DFT results

ScInN2 (C2/m)
functional: r2SCAN
average distance d_avg from In to the 6 nearest atoms: 2.311 angstrom

monoclinic ordered YSc₂In₀.₅Ga₀.₅N₄ (Pm, no. 6)
functional: PBEsol
average distance d_avg from In to the 6 nearest atoms: 2.295 angstrom
average distance d_avg from Ga to the 6 nearest atoms: 2.225 angstrom

monoclinic Al₁₀InGaN₁₂ (C2/m, no. 12)
functional: PBEsol
average distance d_avg from In to the 6 nearest atoms: 2.174 angstrom
average distance d_avg from Ga to the 6 nearest atoms: 2.091 angstrom

monoclinic Sc₂AlInGa₂N₆ (C2, no. 5)
functional: LDA
average distance d_avg from In to the 6 nearest atoms: 2.230 angstrom
average distance d_avg from Ga to the 6 nearest atoms: 2.150 angstrom

monoclinic indium tantalate
functional: r2SCAN
average distance d_avg from In to the 6 nearest atoms: 2.170 angstrom

monoclinic ordered Sc₀.₆Al₀.₂In₀.₂N (Cm, no. 8)
functional: r2SCAN
average distance d_avg from In to the 6 nearest atoms: 2.294 angstrom
average distance d_avg from Al to the 6 nearest atoms: 2.149 angstrom

In2Sc3AlN6 (Cm)
functional: PBEsol
average distance d_avg from In to the 6 nearest atoms: 2.288 angstrom

monoclinic indium oxide (C2/m, no. 12)
functional: PBEsol
average distance d_avg from In to the 6 nearest atoms: 2.223 angstrom

monoclinic ordered NaAl₀.₅In₀.₅Si₂O₆ (C2, no. 5)
functional: PBE
average distance d_avg from In to the 6 nearest atoms: 2.161 angstrom
average distance d_avg from Al to the 6 nearest atoms: 1.973 angstrom

ScInO3 (C2/m)
functional: PBE
average distance d_avg from In to the 6 nearest atoms: 2.228 angstrom

monoclinic ordered ScZnIn₀.₅Ga₀.₅O₄ (Cm, no. 8)
functional: PBEsol
average distance d_avg from In to the 6 nearest atoms: 2.229 angstrom
average distance d_avg from Ga to the 6 nearest atoms: 2.095 angstrom

monoclinic ordered InAl₀.₅Ga₀.₅O₃ (Cm, no. 8)
functional: PBEsol
average distance d_avg from In to the 6 nearest atoms: 2.176 angstrom